First-principles data

| Compound | Space group | Case | Method | Remark | Result |
|---|---|---|---|---|---|
| InGa2AlO6 | R3 | (0001) plane strained biaxially by +3% | DFT-PBE | - | energy relative to the unstrained cell 22.67 meV/atom; mean in-plane stress, positive in tension 11.51 GPa |
| Nb8Ni2SnSi | P422 | (110) plane strained biaxially by +1.5% | PET-MAD-S 1.6 (machine-learned potential) | - | energy relative to the unstrained cell 6.279 meV/atom; mean in-plane stress, positive in tension 3.914 GPa |
| Rb4PtPdC4 | P-3m1 | +3% biaxial strain parallel to (0001), zero out-of-plane strain | DFT-PBEsol | - | energy relative to the unstrained cell 7.071 meV/atom; mean in-plane stress, positive in tension 1.412 GPa |
| K2WCl6 | Fm-3m | +1% biaxial strain in the (001) plane | SevenNet-0 (machine-learned potential) | - | energy relative to the unstrained cell 0.256 meV/atom; mean in-plane stress, positive in tension 0.149 GPa |
| high quartz (SiO2) | - | uniaxial [11-20] strain of -1% | DFT-r2SCAN | - | energy relative to the unstrained cell 0.662 meV/atom; uniaxial stress, positive in tension -1.319 GPa |
| SnGe3Se4 | Cm | +6.75% [001]/[010] shear strain | PET-OMat-S (machine-learned potential) | - | energy relative to the unstrained cell 14.54 meV/atom; shear stress 2.699 GPa |
| FePtNi6 | P4/mmm | -1.5% biaxial strain in the (001) plane | PET-OMat-S (machine-learned potential) | - | energy relative to the unstrained cell 4.247 meV/atom; mean in-plane stress, positive in tension -4.037 GPa |
| Ta2O5 | Pbam | (010) plane strained biaxially by +2.4% | DFT (LDA) | - | energy relative to the unstrained cell 2.510 meV/atom; mean in-plane stress, positive in tension 1.222 GPa |
| Ga3PAs2 | Pmm2 | (100) plane strained biaxially by +2% | GFN1-xTB (tight binding) | - | energy relative to the unstrained cell 6.878 meV/atom; mean in-plane stress, positive in tension 2.321 GPa |
| Cu4Cl3Br | P3m1 | uniaxial [1-100] strain of -1.2% | GFN1-xTB (tight binding) | - | energy relative to the unstrained cell 0.360 meV/atom; uniaxial stress, positive in tension -0.435 GPa |
| InSbSeTe2 | R3m | uniaxial [1-100] strain of +1.5% | PBE+D3(BJ) | - | energy relative to the unstrained cell 1.094 meV/atom; uniaxial stress, positive in tension 0.806 GPa |
| GeSiN2O | P21 | (100) plane strained biaxially by +1% | MACE-MPA-0 (machine-learned potential) | - | energy relative to the unstrained cell 1.648 meV/atom; mean in-plane stress, positive in tension 1.977 GPa |
| Fe2SSe | - | two-dimensional (2D) nanosheet, -1.5% uniaxial strain along the shortest lattice vector | DFT-PBEsol | doubtful | energy relative to the unstrained cell 0.716 meV/atom |
| cubic Laves phase NbCo2 | - | (001) plane strained biaxially by -1.5% | PET-OMat-S (machine-learned potential) | - | energy relative to the unstrained cell 6.489 meV/atom; mean in-plane stress, positive in tension -5.620 GPa |
| K2TaNbO6 | P4mm | (001) plane strained biaxially by +2% | DFT-r2SCAN | - | energy relative to the unstrained cell 12.25 meV/atom; mean in-plane stress, positive in tension 7.923 GPa |
| Ga7P5As2 | R3m | +3% biaxial strain in the (10-10) plane, other dimensions held | DFT-PBE | - | energy relative to the unstrained cell 19.58 meV/atom; mean in-plane stress, positive in tension 4.659 GPa |
| Ag3Al5 | P4/mmm | +3% biaxial strain parallel to (001), zero out-of-plane strain | PET-OMAD-S (machine-learned potential) | - | energy relative to the unstrained cell 17.52 meV/atom; mean in-plane stress, positive in tension 5.460 GPa |
| SnGeO2 | P4/nmm | (001) plane strained biaxially by +1.5% | DFT (LDA) | - | energy relative to the unstrained cell 4.704 meV/atom; mean in-plane stress, positive in tension 3.276 GPa |
| Sn3PbSe2Te2 | I4/mmm | +3% biaxial strain parallel to (001), zero out-of-plane strain | PBE+SOC | - | energy relative to the unstrained cell 18.89 meV/atom; mean in-plane stress, positive in tension 3.000 GPa |
| Sn2PbSi | Pmm2 | (001) plane strained biaxially by +1.5% | LAK | - | energy relative to the unstrained cell 3.193 meV/atom; mean in-plane stress, positive in tension 0.965 GPa |
| Pd2Au3Cu2Si3 | P2/m | +0.8% uniaxial strain along [010] | DFT-PBEsol | - | energy relative to the unstrained cell 0.228 meV/atom; uniaxial stress, positive in tension 0.561 GPa |
| WSSe | P-6m2 | (0001) plane strained biaxially by +2.4% | PET-MAD-S 1.6+D3(BJ) (machine-learned potential) | - | energy relative to the unstrained cell 18.76 meV/atom; mean in-plane stress, positive in tension 6.252 GPa |
| Ti4AlGeC2 | P-6m2 | +1.2% biaxial strain in the (0001) plane | PET-OMat-S (machine-learned potential) | - | energy relative to the unstrained cell 4.143 meV/atom; mean in-plane stress, positive in tension 3.917 GPa |
| SnGeS4 | - | sheet, -1% uniaxial strain in its plane, at right angles to a shortest lattice vector | PET-MAD-S 1.6+D3(BJ) (machine-learned potential) | - | energy relative to the unstrained cell 0.844 meV/atom; uniaxial stress, positive in tension -0.752 N/m |